Task: estimate the r2SCAN meta-GGA result for MgBe2N2 [P-3m1].
Answer: net spin moment 0.00 μ_B/atom

Q: What does r2SCAN meta-GGA give for GaZnNa [Cmcm]?
A: The mass density is 4.72 g/cc, the atomization energy per atom is 1.91 eV atom⁻¹ and the electronic density of states at the Fermi level N(E$_{F}$) is 0.25 per eV per atom.

Task: estimate the HSE06 hybrid DFT result for lithium borofluoride [I4$_{1}$/a].
Answer: net spin moment 0.00 μ_B/atom

Task: estimate the r2SCAN meta-GGA result for palladium diantimonide [Pa$\bar{3}$].
Answer: mass density 8.36 g/cc, atomization energy per atom 3.39 eV atom⁻¹ and electronic density of states at the Fermi level N(E$_{F}$) 0.301 per eV per atom
When PdSb2 (Pa-3) is measured, the density is 8.625 g/cm³ (pyrite, 298 K).